aqueous [RuO3(OH)2]²⁻ (trigonal bipyramidal, triplet) was studied in B3LYP-D4/C-PCM with 12 explicit outer waters, where its ⟨r(Ru–O_oxo)⟩ equals 1.752 Å, its average Ru–OH bond length equals 2.042 Å, its average hydrogen-bond number ⟨N_HB⟩ (donor: solute, acceptor: outer waters) equals 1 and its ⟨n_HB⟩ accepted from outer-shell waters equals 9.